- BaLaPd2P2 (barium lanthanum palladium phosphide) (No. 164): PBEsol density of states within about 0.2 eV of the Fermi level 0.261 states/eV per atom
- Zr-Pt-Zn-In compound ZrPtZnIn (No. 216), (110)-oriented surface, 6.9 Å thin film: r2SCAN density of states within about 0.2 eV of the Fermi level 0.602 states/eV per atom
- Mn2Ga2Si (manganese gallium silicide), slab model of the (0001) surface, thickness ≈ 10 Å, indices referred to the ordered cell, Al substituted for the outermost Ga: SOGGA density of states within about 0.2 eV of the Fermi level 0.595 states/eV per atom, spin polarisation near the Fermi level 28.69 %, largest spin moment on one atom 2.794 μB
- TiMo2 (P-3m1), (0001) surface, 8.3 Å film: HSE03 density of states within about 0.2 eV of the Fermi level 0.874 states/eV per atom
- orthorhombic tungsten diphosphide, (100)-oriented surface, 7.9 Å thin film: GAM density of states within about 0.2 eV of the Fermi level 0.762 states/eV per atom
- Hf2O (hafnium oxide) (No. 58): TM density of states within about 0.2 eV of the Fermi level 0.291 states/eV per atom
- Ni3C (nickel carbide) (No. 182), (11-20)-oriented surface, 6.8 Å thin film: r²SCAN+rVV10 density of states within about 0.2 eV of the Fermi level 0.715 states/eV per atom
- La-Cu-Ga compound La2Cu2Ga (No. 127): optB86b-vdW density of states within about 0.2 eV of the Fermi level 0.733 states/eV per atom